We ran r2SCAN with half a core hole on an O atom (neighbours Ga at 1.84 Å (which has 4 O), Ga at 1.86 Å (4 O), In at 2.19 Å (5 O)) in a-InGaZnO4 model prepared by cooling at 3 K/ps (pristine, quenched model 2, 1 eV broadening, energies calibrated against the measured ZnO peak) (remark: such values missed their lab check; a learned potential made the glass) and found that its O K-edge absorption threshold (taken at a cross-section of 0.25 Mb) is 532.48 eV, its E_centroid (O K-edge XAS, 528–548 eV) is 538.93 eV, its position of the 1st of 4 absorption peaks at the O K edge is 535.7 eV, its O K-edge absorption peak energy (2nd of 4 peaks) is 538.9 eV, its O K-edge photoabsorption peak location (no. 3 of 4) is 544.3 eV and its position of the 4th of 4 absorption peaks at the O K edge is 546.9 eV.